Simulation summary

Q: What does DD-PBE0 on HSE06 geometries give for Si on the Al site paired with La on the Al site (Si_Al–La_Al) in α-aluminum oxide (charge 0, spin 1/2, about C1 symmetry, nucleus: La with 9 O at 2.09 to 2.97 Å, part of the defect, 2.94 Å from the atom with the most spin) (remark: this charge is never the stable one)?
A: The atomic spin population (Voronoi partitioning) is 0.026 electrons.

Task: estimate the RPBE//rev-vdW-DF2 result for the reaction Al(CH3)2Cl* → Al(CH3)Cl* + CH3* on Al/Sc-terminated Al3Sc(111) precovered with 8.6 CH3 per nm² (1.16 nm² cell).
Answer: saddle-point energy with respect to the gaseous reactant 3.11 eV

Q: What does PBEsol at r2SCAN's lattice give for an O interstitial paired with H at an interstitial site (Oᵢ–Hᵢ) in HfO₂ (hafnia) (space group Pca2₁) (charge -3, C1 symmetry, local vibrational mode: the 2nd highest of 4)?
A: The harmonic vibrational frequency (96-site supercell, single k-point) is 1234 1/cm.

Task: estimate the B3LYP-D4/C-PCM result for the third intermediate in the aqueous cleavage of the Si-N bond of Si(NH2)2-NH in the ring Si(NH2)2NH(SiH2NH)3 (a cluster model of silicon nitride) by HF with H3O⁺ (3 further explicit waters, etchant at 1 mol/L, its parts already together, associative path; at this point: adduct).
Answer: distance between the central Si and the leaving N 1.850 Å, interatomic distance between Si and O in the new bond 1.642 Å and angle between the newly formed bond and the leaving-group bond 112 °

Task: estimate the r2SCAN+rVV10 result for the band of the umbrella of SiH3 bonded to Si (one mode per cell) at the reacting site after the step Si2H6(g) → Si2H5* + H* (at two bonded surface atoms (bare Si and bare Ge)) on H-terminated Si(110) (apart from the reaction site) (1.3 nm² supercell) (remark: the product may have lower forms).
Answer: harmonic vibrational wavenumber ν̃ 865 1/cm and harmonic freq. (deuterated, H → D) 639 1/cm

Task: estimate the optB88-vdW on rev-vdW-DF2 geometries result for an ordered monolayer of the phosphonic acid C7H9O3P (R-PO(OH)2 → RPO3H* + ½ H2, R = benzyl) on bare TiN(100) (3.2 molecules per nm², 2 per cell) (remark: this kind of calculation missed its lab check; such changes were mostly too negative; noisy by about 0.05 eV).
Answer: work function shift ΔΦ on coating 0.50 eV

Q: What does HSE06 on r2SCAN geometries give for an O atom (bonded to 2 Ga and 1 Zn at 1.84 to 1.94 Å) in amorphous mixed oxide of indium, gallium and zinc in the atomic proportions 1:4:1 (undefected host, quenched structure no. 8) (remark: such values missed their lab check; a learned potential made the glass)?
A: The NQCC C_Q for ¹⁷O is 5.44 MHz.

Q: What does rev-vdW-DF2 give for an ordered monolayer of the alcohol C10H5F17O (R-OH → RO* + ½ H2, R = 1H,1H,2H,2H-perfluorodecyl) on pristine Mo(110) (Γ = 3.58 molecules nm⁻², 1/cell) (remark: this kind of calculation missed its lab check; such tilts were far too large)?
A: The angle between the chain axis and the surface normal is 30 °.

Q: What does ωB97X-D3(BJ) give for the gas-phase abstraction Pt(CH3)3Cp + NH2 → Pt(CH2)(CH3)2Cp + NH3?
A: The Hirshfeld charge of Pt in the first product is 0.50 e, the r_N–H (new bond in product 2) is 1.01 Å, the N-H Mayer BO (bond formed, product 2) is 1.00 and the q_Hirshfeld(N) in product 2 is -0.33 e.

Task: estimate the ωB97M-V//ωB97X-D3(BJ) result for the gas-phase dissociation CoCp(CO)(OH2)⁻ (in loosely held pieces) → Co(CO)(OH2) + Cp⁻ (remark: not checked against measurements; spin-contaminated).
Answer: ΔE_diss(0 K) 2.22 eV

Task: estimate the PBEsol on r2SCAN geometries result for Rh diffusing by the vacancy mechanism in Ru₂Al₃ (space group I4/mmm) (Ru-substitutional, in a pair with V_Ru, rich limits at Δμ_i = 0 or zero vacancy formation energy, whichever is reached first, without other compounds) (remark: the same calculation in r2SCAN missed its lab check; an upper bound; diffusion in real samples may be far faster).
Answer: activation energy for diffusion including vacancy formation in the ruthenium-rich limit 5.57 eV and activation energy for diffusion including vacancy formation in the aluminum-rich limit 3.89 eV

Q: What does ωB97M-V//PBE0-D3(BJ) give for the gas-phase reaction ZrCl3(OiPr) → ZrCl3(OH) + propene (remark: not checked against measurements)?
A: The Gibbs free energy of reaction at 500 K and 1 bar is -11 kJ mol⁻¹.